BLYP run on SrAu2AgZn2 (space group P-3m1), neutral Au-on-Ag antisite, 36-atom cell, from the pure elements (remark: doubtful: it includes the strain energy of another functional's geometry) finished: defect formation energy = -0.23 eV